With LAK on r2SCAN geometries, we obtain for an O atom (bonded to 3 Ga; to 4 Ga without the defect; 2.82 Å from the defect) at interstitial H (charge +1; as a hydroxyl; nearest metals Ga at 2.3 Å, Ga at 2.4 Å, Ga at 2.7 Å, Ga at 2.7 Å and Ga at 3.0 Å) in Ga₂O₃ in the amorphous state (remark: such values missed their lab check; a learned potential made the glass) a quadrupole coupling C_Q of ¹⁷O of 4.68 MHz.

With HSE06 on r2SCAN geometries, we obtain for an O atom (bonded to 2 Ga and 2 Zn; 3.74 Å from the defect) at an O vacancy holding one H (charge +1; as H on metal; the missing O was bonded to 2 Ga and 1 Zn; nearest metals Ga at 1.7 Å, Zn at 1.8 Å, Ga at 3.0 Å, Zn at 3.3 Å and Ga at 3.5 Å) in amorphous gallium-zinc oxide (2:1 Ga:Zn) (remark: such values missed their lab check; a learned potential made the glass) a quadrupole coupling C_Q of ¹⁷O of -2.73 MHz.